DFT results

According to r²SCAN+D3(BJ), C6H14N4O6 [P21/c, monoclinic] ((100) biaxial strain, ε = +1.5%) (remark: doubtful) has a mean electron mass of 7.51 electron masses.
According to r²SCAN+D3(BJ), SnHf2S2Se4 [P3m1, trigonal] has a mean electron mass of 0.46 electron masses.
According to DFT (r2SCAN), CsIO3 [R3m] (remark: doubtful: two programs disagree under PBEsol) has a mean electron mass of 0.62 electron masses.
According to hybrid DFT (HSE06), GaInNa2Se4 [I-4, tetragonal] has a mean electron mass of 0.23 electron masses.
According to HSE06+D3(BJ), LaH2I [R-3m, rhombohedral] has a mean electron mass of 1.42 electron masses.
According to rVV10, C4HN5 [P21/c, monoclinic] has a mean electron mass of 2.41 electron masses.
According to r²SCAN+D3(BJ), C14H12Br4 [P-1, triclinic] (under an applied pressure of 1 GPa) has a mean electron mass of 0.93 electron masses.
According to DFT (PBEsol), HfO2 [Pbcn, orthorhombic] (ε = +1.5% along [001], all other strain components zero) has a mean electron mass of 0.97 electron masses.